{"formula": "[TiO(C2H4O2)(H2O)4]²⁺ dissolved in water", "case": "distorted octahedral, singlet, ligand bound by 1 carboxyl O, protonated at carboxyl O; ligand, in any protonation state: acetate", "xc": "ωB97M-V/SMD//B3LYP-D4 with no outer waters", "intrinsic atomic orbital charge on Ti [e]": 1.46, "intrinsic atomic orbital charge on the acetate ligand [e]": 0.16, "mean intrinsic atomic orbital charge per water ligand [e]": 0.23, "intrinsic atomic orbital charge on the oxo ligand [e]": -0.53, "intrinsic atomic orbital charge on the most positive H [e]": 0.460}
{"formula": "amorphous InGaZnO4 with a low mass density of 5.53 g cm⁻³", "case": "O atom (bonded to 2 Ga and 1 Zn; 3.51 Å from the defect) at an O vacancy (charge 0; the missing O was bonded to 2 Ga and 2 Zn; nearest metals Ga at 1.2 Å, Zn at 1.8 Å, Zn at 1.9 Å, Ga at 2.6 Å and Ga at 2.9 Å)", "xc": "r²SCAN", "remark": "not checked against measurements; a learned potential made the glass; with the core hole its sign may differ", "initial-state O 1s binding-energy shift (relative to its element's mean in the defect-free film) [eV]": 0.61, "initial-state O 1s binding-energy shift (relative to the same atom without the defect) [eV]": 0.09}
{"formula": "surface reaction MoO2I2_ads → MoOI2_ads + O_ads on single-crystal Mo(321)", "xc": "r2SCAN+rVV10//rev-vdW-DF2", "remark": "this method puts whole depositions too far uphill; a bond is so stretched that an adsorbate may be little more than its pieces", "reaction energy (each species adsorbed separately) [eV]": -0.75}
{"formula": "the gas-phase ion-pair formation e⁻ + TaF3 → TaF2⁺ + F⁻ + e⁻", "xc": "PBE0-D3(BJ)//ωB97X-D3(BJ)", "remark": "not checked against measurements", "thermochemical threshold energy at 0 K [eV]": 11.20}
{"formula": "the gas-phase dissociation GaMe2(CH2Ph)⁺ → GaMe2⁺ + CH2Ph", "xc": "ωB97M-V//ωB97X-D3(BJ)", "remark": "not checked against measurements", "dissociation energy at 0 K [eV]": 1.22}
{"formula": "loss of H⁻ from SeH(SH) on gas-phase electron attachment to leave neutral Se(SH)", "xc": "B2GP-PLYP-D3(BJ)//ωB97X-D3(BJ)", "remark": "not checked against measurements", "thermochemical threshold energy at 0 K [eV]": 2.24}
{"formula": "Mo1 N1", "sg": "Pnma, #62", "case": "Ni diffusion by exchange with a vacancy, on the Mo site, paired with a V_Mo, axes b < c < a", "xc": "optB86b-vdW on r2SCAN geometries", "remark": "not checked against measurements; the perfect host can distort, which makes this less sure; activation energies built on it missed their lab check", "migration barrier (along [010]) [eV]": 2.46, "upper bound on the migration barrier (in all three dimensions) [eV]": 2.93, "top of the highest hop in which the guest moves (above the lowest guest-vacancy pair) [eV]": 0.85}
{"formula": "gas-phase reaction ZrCp2Cl2 → ZrCp2Cl + Cl", "xc": "a collision-limit estimate on PBE0-D3(BJ)", "remark": "not checked against measurements", "log10 of an upper bound on the high-pressure rate constant in s⁻¹ (200 °C)": -29.1, "log10 of an upper bound on the high-pressure rate constant in s⁻¹ (300 °C)": -21.0, "log10 of an upper bound on the high-pressure rate constant in s⁻¹ (400 °C)": -15.3}